Simulation summary

formula, symmetry, functional, result
sodium yttrium protactinium selenide NaY2PaSe6, R3, r2SCAN+rVV10, heat of formation -1.82 eV per atom
Zr6VAs2, P-62m, DFT-r2SCAN, maximum ρλ over the transport axes 30.9 ×10⁻¹⁶ Ω m²